DFT results

According to r²SCAN, K₂MgNpO₆ in Fm-3m has an atomic volume of 13.7 Å^3/atom.
According to r²SCAN, ScCuAuIn in F-43m has an atomic volume of 17.7 Å^3/atom.
According to r2SCAN+rVV10, Cs₂Hg₂SnBr₄ in I4/mmm has an atomic volume of 34.8 Å^3/atom.
At the r2SCAN+rVV10 level, BiIn2Te3 in Immm shows an atomic volume of 31.4 Å^3/atom.
According to r²SCAN, Y3Cu8In in R3m has an atomic volume of 16.2 Å^3/atom.
At the r2SCAN+rVV10 level, Sr₃AsN in P2₁/m shows an atomic volume of 31.1 Å^3/atom.
According to r²SCAN, La₂ZrPd₃Ge₄ in P-4m2 has an atomic volume of 20.5 Å^3/atom.
At the r²SCAN level, CaYMgZn in F-43m shows an atomic volume of 25.9 Å^3/atom.
According to r²SCAN, Hf₃TiIn in Cmcm has an atomic volume of 21.0 Å^3/atom.
At the r2SCAN+rVV10 level, La3GeS2 in P-3m1 shows an atomic volume of 27.3 Å^3/atom.
According to r²SCAN, LaFeGa in C2/m has an atomic volume of 21.6 Å^3/atom.
According to r²SCAN, Co2TaAl in P4/mmm has an atomic volume of 13.2 Å^3/atom.